First-principles data

cubic Ti3Pt (Pm-3n), Au_{Ti} defect, on 1 of 24 sublattice sites / PBEsol / D(E) averaged from about 0.4 eV below to about 0.4 eV above E_F 1.090 states/eV per atom
orthorhombic Ti3Pt2Zn (Pmma) / r2SCAN / D(E) averaged from about 0.4 eV below to about 0.4 eV above E_F 0.628 states/eV per atom / spin polarisation near the Fermi level 8.46 %
tetragonal Ba2Au5As3 (P-4m2) / r2SCAN / D(E) averaged from about 0.4 eV below to about 0.4 eV above E_F 0.295 states/eV per atom
HfZr3O (R-3m), Cl substituting for O, 1 in 7 / r2SCAN / D(E) averaged from about 0.4 eV below to about 0.4 eV above E_F 0.731 states/eV per atom